When RbLaPdO3 [C2/m] is calculated with r²SCAN, the ⟨q_Bader⟩(Rb) is 0.82 e, the ⟨q_Bader⟩(La) is 2.09 e, the ⟨q_Bader⟩(Pd) is 0.75 e and the ⟨q_Bader⟩(O) is -1.22 e.
When Mo2CoB2 [Immm] is calculated with r²SCAN, the partial DOS of Mo 4d states at E_F per eV and Mo atom is 0.62, the partial DOS of Co 3d states at E_F per eV and Co atom is 1.09 and the partial DOS of B 2p states at E_F per eV and B atom is 0.094.
When Zr2Ni [C2/m] is calculated with r²SCAN, the ω_p is 3.15 eV, the root mean square (RMS) electron velocity on the Fermi surface is 2.75 ×10⁵ m/s, the λ × ρ_0 is 14.7 ×10⁻¹⁶ Ω m², the plasma frequency along the direction where it is lowest is 2.60 eV, the ħω_p (max) is 3.67 eV and the ρλ product along the best axis is 11.3 ×10⁻¹⁶ Ω m².
We ran r²SCAN on double perovskite Sr2YNbO6 and found that its electric field gradient V_zz at Nb is 1.32 ×10²¹ V/m², its (V_xx − V_yy)/V_zz at the Nb site is 0.71, its unsigned quadrupole coupling constant (QCC) of Nb is 10.2 MHz and its max. NQR freq. (Nb) is 1.63 MHz.
When Rb2CaMnI6 [R-3] is calculated with r2SCAN+U+rVV10 shifted to the HSE06 gap, the absorption threshold for vertical transitions at α = 1 μm⁻¹ is 4.31 eV, the calculated absorption edge offset above E_g is 0.12 eV, the absorption threshold for vertical transitions at α = 10 μm⁻¹ is 4.50 eV, the direct contribution to the absorption coefficient at 589 nm is 0.00 per μm and the maximum theoretical PV efficiency for a 0.5-micrometer-thick absorber (direct absorption only) is 0.0 %.
We ran r²SCAN on Na2BaCuF8 [P-1] and found that its E_form is -2.65 eV per atom.
When Y2Au2Zn [P4/mbm] is calculated with r²SCAN, the ⟨V_Bader⟩(Y) is 15.7 Å³, the ⟨V_Bader⟩(Au) is 29.0 Å³ and the ⟨V_Bader⟩(Zn) is 23.5 Å³.
When Tl2BiScS4 [P2/m] is calculated with HSE06, the calculated band gap is 1.11 eV.
We ran r2SCAN + spin-orbit coupling on K2CaZn2O4 [C2/m] and found that its energy separation of the spin-split valence bands is 0.00 meV, its valence-band spin-splitting strength α_v is 0.00 eV Å, its spin splitting of the conduction band is 0.00 meV and its conduction-band spin-splitting coefficient α is 0.00 eV Å.
When La2MnPt3Ga4 [P-4m2] is calculated with r²SCAN, the bulk elastic modulus is 113 GPa.
When Cu2Ga2Se3S [C2] is calculated with r²SCAN, the electron effective mass m* is 0.12 m_0.
When Ca2AgAu4Al3 [P-4m2] is calculated with r²SCAN, the ω_p is 5.42 eV, the root mean square (RMS) electron velocity on the Fermi surface is 7.45 ×10⁵ m/s, the λ × ρ_0 is 13.1 ×10⁻¹⁶ Ω m², the plasma frequency along the direction where it is lowest is 4.06 eV, the ħω_p (max) is 5.99 eV and the ρλ product along the best axis is 10.7 ×10⁻¹⁶ Ω m².
We ran r2SCAN+rVV10 on C14H13BrN2PdS [P-1] and found that its hole mass along an axis tilted 12° from [1−10] is 3.1 m_0, its hole mass along an axis tilted 4° from [11−1] is 14 m_0 and its hole mass along an axis tilted 9° from [111] is 19 m_0.
We ran r2SCAN+U on Na4Ni5(PO4)2(P2O7)2 [P21/c] and found that its E_form is -2.23 eV per atom.
We ran r²SCAN on CaPd5Sb3 [Cmcm] and found that its hyperbolic bandwidth is 0.00 eV and its mean ε2 over 800–2500 nm (interband only, no Drude term) is 41.
We ran r²SCAN on SrMn2AsP [I4mm] and found that its distance to the convex hull is 6 meV/atom, its crystal binding energy relative to isolated atoms is 3.86 eV per atom and its volumetric mass density is 4.85 g/cm3.
When Ba2UMoO6 [Fm-3m] is calculated with r2SCAN+U, the magnitude of m_s(U) with SOC is 0.84 μB and the magnitude of m_s(Mo) with SOC is 1.68 μB.
We ran r²SCAN on ZrTaW4 [F-43m] and found that its ω_p is 5.01 eV, its root mean square (RMS) electron velocity on the Fermi surface is 6.39 ×10⁵ m/s and its λ × ρ_0 is 13.1 ×10⁻¹⁶ Ω m².
When La2Ni3CuGe4 [P-4m2] is calculated with r²SCAN, the Ni–Ge nearest-neighbor distance is 2.41 Å, the Cu–Ge nearest-neighbor distance is 2.46 Å and the La–Ge nearest-neighbor distance is 3.19 Å.
When ScCo2P2 [P4/nmm] is calculated with r²SCAN, the net magnetic moment μ is 0.10 Bohr magnetons per atom.
When FePd4PtP [P4/mmm] is calculated with r²SCAN, the partial DOS of Fe 3d states at E_F per eV and Fe atom is 0.63, the partial DOS of Pd 4d states at E_F per eV and Pd atom is 0.12, the partial DOS of Pt 5d states at E_F per eV and Pt atom is 0.21 and the partial DOS of P 3p states at E_F per eV and P atom is 0.18.
When CsNd2CuSe4 [Cmcm] is calculated with r2SCAN+rVV10, the energy separation ΔE to the next valence band is 0.00 eV.
When FeCoPd4 [C2/m] is calculated with r²SCAN, the E_form is -0.09 eV per atom.
We ran r²SCAN on Ca4CoNi2C5 [C2/m] and found that its modulus of elasticity in shear is 32.8 GPa, its elastic modulus (E) is 87.1 GPa, its lateral contraction ratio ν is 0.33, its volumetric mass density is 3.52 g/cm3, its hydrostatic bulk modulus is 81.9 GPa and its universal anisotropy factor A_U is 4.1.